Computed values

adsorbed Hf monomer on ML 1T-HfS2 | rev-vdW-DF2 (remark: the same calculation in r2SCAN+rVV10 missed its lab check on barriers) | activation energy for adatom hopping along the easiest direction 0.786 eV
adsorbed W monomer on a pseudomorphic Ag double layer on Ru(0001) | RPBE (remark: not checked against measurements; the adatom is only metastable, as it can enter the surface; the search for paths was incomplete; a lower route may have been missed; a lower site may have been missed; the adatom is metastable, as it's lower once it enters or rearranges the surface; it may sink or react before it hops; the adatom is partly embedded, or the surface buckles under it; the added element's arrangement is assumed) | activation energy for adatom hopping along the easiest direction 0.139 eV
single Au adatom on monolayer h-BN under 3% of biaxial tension | PBEsol (remark: the same calculation in r2SCAN+rVV10 missed its lab check on barriers) | activation energy for adatom hopping along the easiest direction 0.041 eV
Pd/Al(100) (single adatom) | PBEsol (remark: the same calculation in r2SCAN+rVV10 missed its lab check on barriers; the adatom is partly embedded, or the surface buckles under it) | activation energy for adatom hopping along the easiest direction 1.513 eV
N/Nb(100) (single adatom) | PBEsol (remark: the same calculation in r2SCAN+rVV10 missed its lab check on barriers) | activation energy for adatom hopping along the easiest direction 1.794 eV
a single Si adatom on monolayer WSe2 | r²SCAN+rVV10 (remark: this method missed its lab check on barriers; assumes that the spin changes freely along the path) | activation energy for adatom hopping along the easiest direction 0.379 eV
Ir/Au(100) (single adatom) | RPBE (remark: the same calculation in r2SCAN+rVV10 missed its lab check on barriers; the adatom is metastable, as it's lower once it enters or rearranges the surface; functionals disagree on its spin) | activation energy for adatom hopping along the easiest direction 1.399 eV | activation barrier for atomic exchange between the adatom and the surface layer 0.064 eV
a single Cl adatom on Ta(100) | r²SCAN+rVV10 (remark: this method missed its lab check on barriers) | activation energy for adatom hopping along the easiest direction 0.221 eV